Simulation summary

Calculations on Bi substituting for Se in Cd2SeTe in R3m (1 in 7) with DFT (PBEsol) yield a lattice constant a of 4.494 Å, a lattice constant c of 21.75 Å, a mean distance from the doped site to its 4 nearest neighbours of 2.847 Å and a change in volume per atom of 1.753 %.
With PET-OMat-S (machine-learned potential), we obtain for a neutral vacant gallium site (next to 3 P and 1 Sb) in Ga2PSb in P3m1, no. 156 (36-atom supercell, referenced to the pure elements) a formation energy of 2.30 eV.